HfWSi (Pnma, #62), (100) facet, film 6.9 angstroms in thickness by r2SCAN => average DOS within approximately ±0.2 eV of the Fermi level 0.727 states/eV per atom
NaGeSbO₅ (C2/c, #15), Sn_{Ge}, 1 in every 6 substituted by r2SCAN => lattice parameter a 6.751 angstrom, unit cell dimension b 8.989 angstrom, lattice constant c 7.276 angstrom, mean distance between the dopant and its 4 nearest neighbours 1.933 angstrom, relative variation of the volume per atom 1.637 %
Ca₂In (Pnma, #62), (010) facet, film 10.6 angstroms in thickness by r2SCAN => average DOS within approximately ±0.2 eV of the Fermi level 0.821 states/eV per atom
Sc₂NbSi₂ (P4/mbm, #127), W_{Sc}, 1 in every 12 substituted by LDA (remark: doubtful: it includes the strain energy of another functional's geometry) => energy of substitution 0.8 eV
TiAlV₂C₄ (C2/m, #12), (010) facet, film 7.4 angstroms in thickness by HSE06 => electron work function 4.7 eV
BaPdO₃ (P6₃mc, #186), (112̄0) facet, film 11.3 angstroms in thickness by r²SCAN+rVV10 => CBM depth below vacuum 3.7 eV
TaCu₂ (P6/mmm, #191), Zr_{Ta}, 1 in every 12 substituted by r²SCAN+SOC => average DOS within approximately ±0.4 eV of the Fermi level 0.302 states/eV per atom
CoPd₃ (I4/mmm, #139), (100) facet, film 3.8 angstroms in thickness by r2SCAN => net magnetic moment μ 0.8 μB/atom
Nb5Sn (Cmmm), (100) surface, 9.2 Å film by r²SCAN+SOC => electron work function 4.6 eV
Ni₆Fe₄CoPt (P1, #1) by MACE-MPA-0 (machine-learned potential) => Voigt–Reuss–Hill shear modulus 78.48 GPa, VRH Young's modulus 206.8 GPa, highest zone-center phonon frequency of the computed cell 242.6 cm^-1, E_mix (ref. Ni₃Fe₂Co and Ni₃Fe₂Pt, both Cm) 4.684 meV atom⁻¹, VRH Poisson's ratio 0.317, longitudinal acoustic velocity (polycrystalline average) 5.488 km/s
D024 TiPt₃, Au_{Pt} (site 1 of 2), Au doping level: 2.78% by r²SCAN+SOC => average DOS within approximately ±0.4 eV of the Fermi level 0.523 states/eV per atom
Bi₂Ge₃O₉ (P6₃/m, #176), B_{Ge}, 1 in every 6 substituted by r2SCAN => calculated largest Eg near the Fermi energy 2.893 eV, calculated gap between the highest occupied and lowest unoccupied levels 0.833 eV
NiBi2 (Pa-3), (110) surface, 4.6 Å film by vdW-DF3-opt1 (remark: doubtful: the average over energy may be far from the value at the Fermi level itself, and can even change the other way) => average DOS within approximately ±0.4 eV of the Fermi level 0.586 states/eV per atom
LaAu2ZnGa (I-4m2), (100) surface, 8.6 Å film by r2SCAN => specific surface energy 1.1 J/m2
Ta2Ti2Cu3 (P3m1) by EAM (force field) => K0 120 GPa
InAlBP₃ (P3m1, #156), S_{P} (next to 1 B), 1 in every 27 substituted by LDA (remark: doubtful: it includes the strain energy of another functional's geometry) => energy of substitution -0.2 eV